1. Al(C2H5)3Cl* + Cu* → Al(C2H5)2Cl* + Cu(C2H5)* on η2-CuAl(001) (axes b < c < a) with mixed Al/Cu termination: optB88-vdW//rev-vdW-DF2 (remark: the same calculation in rev-vdW-DF2 missed its lab check; the saddle is only one stage's, and another may be higher; DFT didn't follow the whole path) E_TS − E_IS, with the reactants adsorbed separately as the initial state 0.67 eV